Calculated properties

| Compound | Symmetry | Case | Method | Change in the relaxation volume on pairing [Å³] | Largest displacement of a host atom [Å] | Bader charge of Zn [e] | Shortest Zn-Cu distance [Å] | Displacement of Zn off the lattice site [Å] | Bader charge of O [e] |
|---|---|---|---|---|---|---|---|---|---|
| Cu | Fm3̄m, cubic | pair of substitutional zinc (replacing copper) and interstitial oxygen atoms, supercell: 108 sites, separation: 1.98 Å, shared host neighbors: none, Cu neighbors of O: 5 | DFT (r2SCAN) | -0.2 | 0.19 | 0.47 | 2.43 | 0.24 | -1.18 |